{"compound": "polar o-phase HfO₂ (Pca21, No. 29) with S at an anion-site fraction of 1.56%", "system": "Hf₃₂O₆₃S supercell, zero stress", "method": "r²SCAN", "remark": "not checked against measurements", "cell parameter a [Å]": 5.264, "unit-cell dimension along the b axis [Å]": 5.049, "unit-cell dimension along the c axis [Å]": 5.068}
{"compound": "GaN with 8.33% cation-site In doping in the layered-hexagonal (h-BN-type) phase, layers held planar", "system": "epitaxially strained to the (0001) plane of the wurtzite phase at -3% biaxial strain, single Ga₄₄In₄N₄₈ SQS", "method": "GGA-PBEsol", "remark": "not checked against measurements", "cell parameter a [Å]": 3.115, "unit-cell dimension along the c axis [Å]": 5.928}
{"compound": "B1 MgO with 2 of its Mg atoms replaced by Y and 1 Mg site left vacant, in 16 formula units", "system": "most stable configuration found, fully relaxed, C2 symmetry, pseudocubic a ≤ b ≤ c", "method": "r2SCAN+rVV10", "remark": "not checked against measurements", "lattice parameter along the a axis [Å]": 4.271, "length of lattice vector b [Å]": 4.309, "length of lattice vector c [Å]": 4.309, "unit-cell volume per formula unit (V/Z) [Å^3]": 19.82, "max. cell-angle deviation from 90° [deg]": 0.5}
{"compound": "layered hexagonal (held flat) AlN with Zn on 8.33% of the cation sites and Ti on 8.33% of the cation sites", "system": "clamped to the wurtzite phase's (0001) plane at +3% biaxial strain, one quasi-random Al40Zn4Ti4N48 cell", "method": "r²SCAN", "remark": "not checked against measurements", "cell parameter a [Å]": 3.235, "unit-cell dimension along the c axis [Å]": 4.321}